Computed values

CaIrO3-type Al2O3 was studied in r2SCAN, where its density equals 4.14 g/cm³, its energy above competing phases equals 294 meV/atom and its cohesive energy equals 6.16 eV/atom. Experiment gives Al2O3 (rhombohedral, R-3c) a cohesive energy of 6.38 eV per atom (atomization enthalpy at 298 K, thermochemical cycle). Experiment gives Al2O3 (sapphire, R-3c) a density of 3986 kg/m³ (single crystal). Within r2SCAN+rVV10, Ag2BeSnTe4 in I-4 is found to have a shear modulus of 17 GPa and a Young's modulus of 47 GPa. OsTh3C3 in Cmcm was studied in derived from the RPA on the volume (on r2SCAN's orbitals), where its mass of Th per volume by the RPA equals 8.99 g/cm³. ZnAlSbTe in Pmn21 was studied in r2SCAN, where its magnetic moment equals 0.00 μB/atom. mooihoekite Fe9Cu9S16 was studied in r2SCAN, where its bulk modulus equals 79 GPa. Ag3F8 in P2_1/c was studied in HSE06, where its theoretical least direct gap equals 2.43 eV. Within r2SCAN, PdGa2 in Fm-3m is found to have a bulk modulus of 111 GPa. Ba2AsCl in R-3m was studied in HSE06, where its theoretical least direct gap equals 1.73 eV. Within r2SCAN, ilmenite-type NbNaO3 in R-3 is found to have a formation energy of -2.74 eV/atom. When NbNaO3 (rhombic, Pbcm) is measured, the formation enthalpy is -1325 kJ/mol (298 K). Within r2SCAN, cubic perovskite AgMgF3 in Pm-3m is found to have a magnetic moment of 0.00 μB/atom. Within r2SCAN, RhNiP in P4/nmm is found to have a volume of 11.8 Å³/atom. Within r2SCAN, Ga4Co3Mn in I4/mmm is found to have a density of 8.62 g/cm³, an energy above competing phases of 95 meV/atom, a cohesive energy of 3.72 eV/atom and a states at Fermi level of 0.35 per eV per atom.